Simulation summary

crystal; space group; case; expt.; functional; remark; result
SnGe2Si3N8; Pm; chromium incorporated on the germanium sublattice (Cr_Ge) (site 1 of 2), 1 of 4 replaced; -; DFT-HSE06; -; "calculated largest spacing between adjacent energy levels near the Fermi level 2.629 eV; calculated energy gap between occupied and unoccupied states 2.629 eV; net magnetic moment of the simulation cell (spin only) 2 μ_B; largest single-site spin moment (m_max) 1.940 μ_B"
CdZn2Te3; C2221; gallium incorporated on the zinc sublattice (Ga_Zn) (site 2 of 2), 1 of 8 replaced; -; r²SCAN+D3(BJ); -; "calculated largest spacing between adjacent energy levels near the Fermi level 0.986 eV; calculated energy gap between occupied and unoccupied states 0.000 eV"
HfPt2S6; R-3; -; -; DFT-r2SCAN; -; "calculated largest spacing between adjacent energy levels near the Fermi level 1.464 eV; calculated energy gap between occupied and unoccupied states 1.464 eV"
In3Ga4PAs6; Cm; -; -; DFT-HSE06; -; "calculated largest spacing between adjacent energy levels near the Fermi level 0.914 eV; calculated energy gap between occupied and unoccupied states 0.914 eV"
RbLiMoO4; Cc; -; -; DFT-HSE06; -; "calculated largest spacing between adjacent energy levels near the Fermi level 6.252 eV; calculated energy gap between occupied and unoccupied states 6.252 eV"
3C-SiC; F-43m; V substituting for Si, 12.5% V; undoped SiC (3C, F-43m): band gap = 2.39 eV (298 K); TPSSh; -; "calculated largest spacing between adjacent energy levels near the Fermi level 1.540 eV; calculated energy gap between occupied and unoccupied states 0.000 eV; net magnetic moment of the simulation cell (spin only) 1 μ_B; largest single-site spin moment (m_max) 0.970 μ_B"
ScInS2; R-3m; -; -; DFT-r2SCAN; -; "calculated largest spacing between adjacent energy levels near the Fermi level 0.627 eV; calculated energy gap between occupied and unoccupied states 0.627 eV"
alpha-quartz GeO2; -; manganese incorporated on the germanium sublattice (Mn_Ge), 1 of 9 replaced; undoped GeO2 (hexagonal, quartz type, P3121): band gap = 6.6 eV; DFT-HSE06; -; "calculated largest spacing between adjacent energy levels near the Fermi level 2.984 eV; calculated energy gap between occupied and unoccupied states 2.984 eV; net magnetic moment of the simulation cell (spin only) 3 μ_B; largest single-site spin moment (m_max) 2.506 μ_B"
RbBaRhF6; F-43m; chlorine incorporated on the fluorine sublattice (Cl_F), with 4.17% chlorine; -; SOGGA11; -; "calculated largest spacing between adjacent energy levels near the Fermi level 1.517 eV; calculated energy gap between occupied and unoccupied states 1.517 eV"
CaSiF6; R-3; neutral interstitial oxygen atom (O_i), 32-atom host supercell; -; DD-r²SCANH; -; "calculated largest spacing between adjacent energy levels near the Fermi level 11.83 eV; calculated energy gap between occupied and unoccupied states 11.83 eV"
Sr7TaO8; I4/mmm; well-separated dopants; -; DFT-HSE06; -; "calculated largest spacing between adjacent energy levels near the Fermi level 3.039 eV; calculated energy gap between occupied and unoccupied states 0.000 eV"
Al6P5Sb; C2; neutral aluminum monovacancy (V_Al) (site 3 of 3), 36-atom host supercell; -; DFT-r2SCAN; -; "calculated largest spacing between adjacent energy levels near the Fermi level 0.920 eV; calculated energy gap between occupied and unoccupied states 0.000 eV"
InGa3Se2S2; P-3m1; germanium incorporated on the gallium sublattice (Ge_Ga) (next to 1 Ga and 3 Se), 1 of 18 replaced; -; r²SCAN+rVV10; doubtful; calculated largest spacing between adjacent energy levels near the Fermi level 0.943 eV
ZnBi2MnO6; R3; neutral oxygen self-interstitial (O_i), 30-atom host supercell; -; DFT-HSE06; -; "calculated largest spacing between adjacent energy levels near the Fermi level 2.188 eV; calculated energy gap between occupied and unoccupied states 2.188 eV; net magnetic moment of the simulation cell (spin only) 9 μ_B; largest single-site spin moment (m_max) 2.695 μ_B"
GaAl7P4As4; P1; neutral phosphorus monovacancy (V_P) (site 4 of 4), 32-atom host supercell; -; DFT-r2SCAN; -; "calculated largest spacing between adjacent energy levels near the Fermi level 0.296 eV; calculated energy gap between occupied and unoccupied states 0.000 eV"
Zn4SeTe3; Pmm2; In substituting for Zn (next to 4 Te), 1 in 16; -; r²SCAN+rVV10; -; "calculated largest spacing between adjacent energy levels near the Fermi level 1.386 eV; calculated energy gap between occupied and unoccupied states 0.000 eV"